Simulation summary

Within DFT (PBEsol), a (100) slab of tetragonal perovskite SrNbO₃ [I4/mcm] (d_slab = 11.3 Å) is found to have a DOS near E_F (about ±0.2 eV) of 0.351 states/eV per atom.

A (110) film of CuAl₅ (~9 Å slab cut parallel to {111} of the cubic parent structure, with Mg occupying the outermost Al sites) was studied in HSEsol, where its DOS near E_F (about ±0.2 eV) equals 0.369 states/eV per atom.

A (110) film of Zr3Fe2Rh (about 9 Å thick ({110} on the underlying cubic axes)) was studied in HSE12, where its DOS near E_F (about ±0.2 eV) equals 0.319 states/eV per atom, its spin polarisation near the Fermi level equals 3.04 % and its maximum local spin moment equals 2.568 μB.

A (110) film of Y2NiIn (about 7 Å thick (on the ordered crystal's own axes), with Ga for the outermost In) was studied in rMS-RPBEl, where its DOS near E_F (about ±0.2 eV) equals 0.751 states/eV per atom.

The (10-10) surface of ScHf2Rh4Zn [R-3m] (6.4 Å film) was studied in HSE12s, where its DOS near E_F (about ±0.2 eV) equals 0.444 states/eV per atom.

The (010) surface of V5Cu [Cmmm] (12.0 Å film) was studied in HISS, where its DOS near E_F (about ±0.2 eV) equals 0.874 states/eV per atom.

Within r²SCAN+SOC, Sr₂PtZn [P2₁/m] is found to have a DOS near E_F (about ±0.2 eV) of 0.518 states/eV per atom.

A (100) slab of LaAg₂Al₂ [I4/mmm] (d_slab = 4.5 Å) was studied in SOGGA, where its DOS near E_F (about ±0.2 eV) equals 0.908 states/eV per atom.

A (110) slab of TaPt₂ [I4/mmm] (d_slab = 11.9 Å) was studied in DFT (PBEsol), where its DOS near E_F (about ±0.2 eV) equals 0.492 states/eV per atom.

Within DFT (PBEsol), a (100) slab of Nb₈V₂Mo [C2/m] (d_slab = 7.5 Å) is found to have a DOS near E_F (about ±0.2 eV) of 1.343 states/eV per atom.

A (100) film of SrPd4Si4 (about 8 Å thick (on the ordered crystal's own axes)) was studied in HSE12s+SOC, where its DOS near E_F (about ±0.2 eV) equals 0.189 states/eV per atom.

A (010) film of InBi (roughly 8 angstroms thick, using the ordered phase's crystallographic axes, outermost indium atoms replaced by aluminum) was studied in HSE06 hybrid DFT (remark: doubtful), where its DOS near E_F (about ±0.2 eV) equals 0.421 states/eV per atom.

Within HSE06 hybrid DFT, a (110) slab of Ba₂SrMg [P4mm] (d_slab = 12.0 Å) (remark: doubtful) is found to have a DOS near E_F (about ±0.2 eV) of 1.203 states/eV per atom.

ZrTi4Ir [C2/m] was studied in SG4, where its DOS near E_F (about ±0.2 eV) equals 1.145 states/eV per atom.

A (110) slab of Au₅Ag₄Ge [P4/mmm] (d_slab = 8.2 Å) was studied in r2SCAN meta-GGA, where its DOS near E_F (about ±0.2 eV) equals 0.322 states/eV per atom.

Within r²SCAN+SOC, ordered LaGa₀.₅Al₂.₅ [Amm2] (remark: doubtful) is found to have a DOS near E_F (about ±0.2 eV) of 0.278 states/eV per atom.

Within r2SCAN meta-GGA, a (001) slab of CaNiGa₂ [Cmcm] (d_slab = 17.2 Å) is found to have a DOS near E_F (about ±0.2 eV) of 0.476 states/eV per atom.

Within r²SCAN+rVV10, a sheet of Ta₂CrSe₆ [C2/m] (number of layers: 1) is found to have a DOS near E_F (about ±0.2 eV) of 0.288 states/eV per atom, a spin polarisation near the Fermi level of -46.51 % and a maximum local spin moment of 2.927 μB.

The (100) surface of Hf2CuGa2 [P4/mbm] (12.7 Å film) was studied in DFT-LDA, where its DOS near E_F (about ±0.2 eV) equals 0.508 states/eV per atom.

Within DFT (PBEsol), a (100) slab of Sc₃SnO [P4/mbm] (d_slab = 9.2 Å) is found to have a DOS near E_F (about ±0.2 eV) of 1.073 states/eV per atom.

In3AsS2 [Immm] was studied in DFT-LDA, where its DOS near E_F (about ±0.2 eV) equals 0.265 states/eV per atom.

A (100) slab of RhPt₈Pd₂ [C2/m] (d_slab = 13.6 Å) was studied in WC, where its DOS near E_F (about ±0.2 eV) equals 1.856 states/eV per atom.

Within HSE12s, Sr₂Pd [I4/mcm] is found to have a DOS near E_F (about ±0.2 eV) of 0.444 states/eV per atom.

Pt₂AuCu [R3̄m] was studied in HSE06 hybrid DFT, where its DOS near E_F (about ±0.2 eV) equals 0.333 states/eV per atom and its avg. Fermi velocity v_F equals 9.940 10⁵ m/s.

ZrPd2In [Fm-3m] was studied in WC, where its DOS near E_F (about ±0.2 eV) equals 0.675 states/eV per atom and its avg. Fermi velocity v_F equals 4.122 10⁵ m/s.

A (101̄0) slab of Mg₃Sc₃CuGe₂ [P6̄2m] (d_slab = 12.1 Å) was studied in DFT (PBEsol), where its DOS near E_F (about ±0.2 eV) equals 0.542 states/eV per atom.

The (100) surface of WZnAl2 [I-4m2] (9.2 Å film) was studied in SCAN+rVV10, where its DOS near E_F (about ±0.2 eV) equals 0.415 states/eV per atom.

Within OFR2, In3Ga2Sn2 [C2/m] is found to have a DOS near E_F (about ±0.2 eV) of 0.429 states/eV per atom.

Within HSE12s, Sc₃Ga [Pm3̄m] is found to have a DOS near E_F (about ±0.2 eV) of 1.324 states/eV per atom and an avg. Fermi velocity v_F of 2.853 10⁵ m/s.

A (101̄0) slab of CrIr₂ [P6̄2m] (d_slab = 18.5 Å) was studied in r2SCAN meta-GGA, where its DOS near E_F (about ±0.2 eV) equals 0.913 states/eV per atom, its spin polarisation near the Fermi level equals 20.74 % and its maximum local spin moment equals 3.204 μB.

The (010) surface of Ni6GaAl5 [Cmmm] (18.3 Å film) was studied in HISS, where its DOS near E_F (about ±0.2 eV) equals 0.286 states/eV per atom.

Within DFT (PBEsol), a (101̄0) slab of Ta₂RuAl₃ [P6₃/mmc] (d_slab = 8.8 Å) is found to have a DOS near E_F (about ±0.2 eV) of 0.639 states/eV per atom.